Calculated properties

| Compound | Case | Functional | Remark | Change in defect formation energy at -1.5% volumetric strain under hydrostatic deformation, charge state +3, Fermi level at the VBM [meV] | Change in defect formation energy at +1.5% volumetric strain under hydrostatic deformation, charge state +3, Fermi level at the VBM [meV] | ΔE_form (-2% biaxial strain, (001) plane, q = +3, EF at VBM) [meV] | ΔE_form (+2% biaxial strain, (001) plane, q = +3, EF at VBM) [meV] | ΔE^f (q = +3, EF = Ev, σ ∥ [100], ε = -1%) [meV] | ΔE^f (q = +3, EF = Ev, σ ∥ [100], ε = +1%) [meV] |
|---|---|---|---|---|---|---|---|---|---|
| monoclinic hafnium oxide | H_{i}-N_{i} pair, lowest-energy configuration for each charge state | DFT-HSE06 | the pair may not be bound; the supercell may bias an open shell's anisotropy; not checked against measurements | 133 | -176 | 117 | -252 | -16 | 8 |